Computed values

crystal & symmetry & theory & remark & result \\
\hline
Mg5ZnN4 & Pmmn & r²SCAN & no self-trapped carrier was found & hole self-trapping energy 0.00 eV \\
digallium trisulfide (Ga2S3) & P63cm & r2SCAN+rVV10 & - & hole self-trapping energy 0.23 eV; depth of the self-trapped hole's level 0.69 eV \\
Ga4Al2O7 & Cmc21 & r²SCAN & - & hole self-trapping energy 0.53 eV; depth of the self-trapped hole's level 1.60 eV \\
CuPF6 & R-3 & r2SCAN+rVV10 & - & hole self-trapping energy 1.24 eV; depth of the self-trapped hole's level 2.43 eV \\